DFT results

Q: What does r2SCAN meta-GGA give for La3Cu2Ge4 (C2/m)?
A: The r2SCAN plasma frequency is 2.69 eV, the electrical resistivity of a square nanowire 8 nm wide at 300 K (r2SCAN) is 67.0 μΩ cm, the electrical resistivity due to phonon scattering at 77 K, calculated with Ziman's formula and the r2SCAN functional is 12.45 μΩ cm, the electron transport lifetime τ_tr at 300 K (Drude model, r2SCAN) is 9.8 fs, the temperature coefficient of the phonon-limited resistivity at 300 K in r2SCAN is 0.353 % per K and the resistivity ratio of the least conductive to the most conductive direction at the r2SCAN level is 4.25.

Q: What does r2SCAN+rVV10 give for As1 Bi1 Ga2 (I-42d, tetragonal) (remark: without scattering by electrons)?
A: The κ_ph,a (300 K, r2SCAN BTE) is 11.48 W m-1 K-1, the lattice thermal conductivity along the b axis at 300 K (BTE, r2SCAN) is 11.48 W m-1 K-1, the lattice thermal conductivity κ_L in the c direction at 300 K from the phonon BTE with the r2SCAN functional is 10.38 W m-1 K-1, the mean κ_lat at 300 K with no phonon–isotope scattering (r2SCAN phonon BTE) is 11.16 W m-1 K-1 and the maximum directional lattice thermal conductivity at 300 K from the Boltzmann transport equation with r2SCAN is 11.48 W m-1 K-1.

Q: What does r2SCAN meta-GGA give for Ba1 Cu1 P1 (P6₃/mmc, hexagonal)?
A: The mass density is 5.50 g cm⁻³, the decomposition energy (negative if stable) is -60 meV per atom, the cohesive energy (E_coh) is 3.99 eV/atom and the total density of states (TDOS) at E_F is 0.11 per eV per atom.

Q: What does r2SCAN+rVV10 give for Ni1 Se4 V2 (C2/m, monoclinic)?
A: The formation energy per atom is -0.8 eV/atom.